| Crystal | Symmetry | Functional | E_form [eV per atom] |
|---|---|---|---|
| InMnVF6 | P312 | mBEEF | -2.76 |